DFT results

La3Y3P2As4 (C2) by DFT-r2SCAN → mean nearest-neighbour (NN) distance of lanthanum for a coordination number of 6 3.023 Å, mean nearest-neighbour (NN) distance of yttrium for a coordination number of 6 2.949 Å